DFT results

When a Si atom (in C8H11O2Si; bonded to 2 O and C, and to O of the surface) of the adsorbed product of the step O-H* + SiPh(OMe)3 → O-SiPh(OMe)2* + MeOH on am-SiO₂ with a surface OH concentration of 4.1 per nm² (adsorbed at a surface density of 0.69 × 10¹⁴ per cm²) is calculated with PBEsol ΔSCF on r2SCAN+rVV10 geometries (remark: its lab check passed, but had no case like this; one small patch, and a learned potential made the glass; the surface is metastable, as it has a lower form; the product may have lower forms), the binding energy E_b of the silicon 2p3/2 level with respect to the vacuum level of the surface without adsorbates (calibrated to one measured line) is 107.64 eV and the Si 2p3/2 BE shift from the substrate signal is -0.95 eV.
We ran PBEsol on HSE06 geometries on the model's 5 O atoms bonded to two In and two Zn in the amorphous In3GaZn2O8 in a stack of all-amorphous HfO₂-on-In₃GaZn₂O₈ stack (remark: atoms' shifts narrowly missed their lab check; one small model of the interface) and found that its mean initial-state O 1s core-level shift (CLS), referenced to the average BE inside the a-In₃GaZn₂O₈ is 0.07 eV, its min. initial-state O 1s CLS (vs. a-In₃GaZn₂O₈ interior average) is -0.35 eV and its maximum initial-state O 1s XPS chemical shift, measured from the mean peak position inside the amorphous In₃GaZn₂O₈ is 0.53 eV.